Simulation summary

compound  symmetry  functional  result
Mo3CrC3  Pmn21  r2SCAN  formation energy per atom -0.05 eV atom⁻¹
NbCrAs2  P-3m1  r2SCAN  formation energy per atom -0.55 eV atom⁻¹
BaAl2O(BO3)2  R32  diffusion Monte Carlo on cohesion (with LDA's fixed nodes)  diffusion Monte Carlo cohesive energy 6.44 eV atom⁻¹
Ag6Au2Te3S  C2  r2SCAN+rVV10  formation energy per atom -0.08 eV atom⁻¹